First-principles data

We ran non-spin-polarized r²SCAN+rVV10//rev-vdW-DF2 in VASP on Mo(OH)Cl₃(ads) → MoOCl₃(ads) + H(ads) on the Mo(110) surface (remark: the same calculation in rev-vdW-DF2 missed its lab check; these minima needn't be the lowest) and found that its ETS − E_min, with min the local minimum just before the transition state is 0.339 eV and its intrinsic reverse barrier from the local minimum adjoining the transition state on the product side is 1.823 eV.